DFT (PBEsol) predicts that LiFeAl₂O₆ [C2/m] (remark: not the ground state) has a maximum atom-resolved spin moment of 2.322 μB.
DFT (PBEsol) predicts that La₄MnOS₆ [P6₃mc] (remark: not the ground state) has a maximum atom-resolved spin moment of 4.130 μB.
HISS predicts that ScAg2CoF7 [Imma] (remark: not the ground state) has a maximum atom-resolved spin moment of 2.739 μB.
HISS predicts that potassium hexafluorouranate(IV) [P6̄2m] has a maximum atom-resolved spin moment of 1.709 μB.